Calculated properties

Formula  Theory  Theoretical band gap [eV]  observed
alpha-magnesium antimonide  GW (G0W0@PBE)  0.54  band gap 0.82 eV (α, 298 K)